DFT results

DFT (r2SCAN) run on triclinic Cd3H12Ir2 (P1) finished: formation energy = -0.1 eV atom⁻¹
DFT (r2SCAN) run on monoclinic Na5O6Te (C2/m) finished: formation energy = -1.6 eV atom⁻¹
DFT (r2SCAN) run on PdPt2B (Imma) finished: formation energy = -0.2 eV atom⁻¹
DFT (r2SCAN) run on monoclinic CaIrLa3 (P21) finished: formation energy = -0.4 eV atom⁻¹
DFT (r2SCAN) run on hexagonal Mg14NiZr (P-6m2) finished: formation energy = 0.1 eV atom⁻¹
DFT (r2SCAN) run on tetragonal Ge4IrRh3Sr2 (P-4m2) finished: formation energy = -0.8 eV atom⁻¹
r2SCAN+U run on Ba2AmMoO6 (C2/m) finished: formation energy = -2.9 eV atom⁻¹
DFT (r2SCAN) run on TmIr3B2 (P6/mmm) finished: formation energy = -0.8 eV atom⁻¹
DFT (r2SCAN) run on B2 LaMg (Pm-3m) finished: formation energy = -0.1 eV atom⁻¹; vs measured: formation enthalpy = -0.126 eV/atom (298 K)
DFT (r2SCAN) run on trigonal Ag2Cs3F9Y (P-3m1) finished: formation energy = -2.8 eV atom⁻¹
r2SCAN+U+rVV10 run on rhombohedral AgI3V (R-3) finished: formation energy = -0.5 eV atom⁻¹
DFT (r2SCAN) run on cubic CuIrZr2 (Fm-3m) finished: formation energy = -0.6 eV atom⁻¹
DFT (r2SCAN) run on orthorhombic Ca2NZn (Cmcm) finished: formation energy = -0.7 eV atom⁻¹
DFT (r2SCAN) run on orthorhombic Bi3Cl4LaO4 (Amm2) finished: formation energy = -1.9 eV atom⁻¹
r2SCAN+U+rVV10 run on monoclinic Cl2I4K2Mo (C2/m) finished: formation energy = -1.1 eV atom⁻¹
r2SCAN+U run on tetragonal AsCa2FeO6 (P4mm) finished: formation energy = -2.3 eV atom⁻¹